Calculated properties

compound & space group & functional & strongest IR peak position [1/cm] & maximum IR mode intensity [km/mol] & sum of infrared (IR) band intensities [km/mol] & highest infrared-active longitudinal optical mode frequency [1/cm] \\
\hline
tetragonal CsAl(NH$_{2}$)$_{4}$ & P4/n, tetragonal & r2SCAN+rVV10 and r2SCAN & 3554 & 545 & 4070 & 3559 \\
tetragonal K$_{2}$La$_{2}$Ti$_{3}$O$_{10}$ & I4/mmm, tetragonal & r2SCAN & 43 & 4630 & 22219 & 884 \\
orthorhombic SrMg$_{2}$CrN$_{4}$ & Pmn2$_{1}$, orthorhombic & r2SCAN & 769 & 2347 & 9000 & 912 \\
tetragonal BaBe$_{2}$N$_{2}$ & I4/mcm, tetragonal & r2SCAN & 879 & 3176 & 5338 & 1036 \\